GAM run on ZrCuSiP [P4/nmm] finished: D(E) averaged from about 0.2 eV below to about 0.2 eV above E_F = 0.167 states/eV per atom